Simulation summary

Formula; Symmetry; Method; Result
Ti3Ge2; P4/mbm; DFT-r2SCAN; "Ge–Ge nearest-neighbor distance 2.55 Å; first-neighbor distance r(Ti–Ge) 2.58 Å"
FeRhIrPd; P4mm; DFT-r2SCAN; "size of the Pd NMR quadrupolar coupling CQ 57.1 MHz; highest NQR transition frequency for Pd 17.1 MHz"
Ac(OH)2Cl; Pnma; DFT-r2SCAN; "first-neighbor distance r(O–H) 0.97 Å; first-neighbor distance r(Ac–O) 2.54 Å; first-neighbor distance r(H–Cl) 2.62 Å"
YNi₂Al₃; Cmcm; DFT-r2SCAN; average interband contribution to Im(ε) in the 800–2500 nm range 30
Li₅Zn₂Al₂; P3̄m1; DFT-r2SCAN; "mean atoms-in-molecules (AIM) basin volume for Li 3.7 Å^3; mean atoms-in-molecules (AIM) basin volume for Zn 33.7 Å^3; mean atoms-in-molecules (AIM) basin volume for Al 25.0 Å^3"
C7H6N4S3; P21; DFT-HSE06; calculated energy gap 1.79 eV
NaAsTe₂; C2; r2SCAN+rVV10; valence-band separation Ev1 − Ev2 0.07 eV
Ag₄Br₅F₂; C2/m; DFT-HSE06; calculated energy gap 0.00 eV
C₁₃H₁₉ClGeN₂; P1̄; r2SCAN+rVV10; electron effective mass along an axis tilted 4 degrees from [011] 43 m_e
Na₂LiB₅P₂O₁₄; P2₁/m; DFT-r2SCAN; "hole eff. mass (b direction) 6.1 m_e; effective mass of holes at 5° to the a-axis 9.7 m_e"
Sr₂Pd₄ZnAs₃; P4̄m2; DFT-r2SCAN; "ε′(633 nm) -6.3; imaginary permittivity ε″ at 633 nm 12"
Li₃Co₃MnO₈; C2/m; r2SCAN+U; "mean net atomic charge of Li from Bader analysis 0.91 e; mean net atomic charge of Co from Bader analysis 1.47 e; mean net atomic charge of Mn from Bader analysis 1.99 e; mean net atomic charge of O from Bader analysis -1.14 e"